With ωB97M-V/SMD//B3LYP-D4 with no outer waters, we obtain for aqueous [Sc(C2H4NO2)(OH)(H2O)4]⁺ (pentagonal bipyramidal, singlet, ligand bound by 1 amine N and 1 carboxyl O; ligand, in any protonation state: glycinate) a Wiberg bond order from Sc to the ligand's carboxyl O of 0.43, a Wiberg bond order from Sc to the ligand's amine N of 0.32, a Wiberg bond order from Sc to hydroxide of 0.85, a lowest Wiberg bond order from Sc to water of 0.26 and a highest Wiberg bond order from Sc to water of 0.30.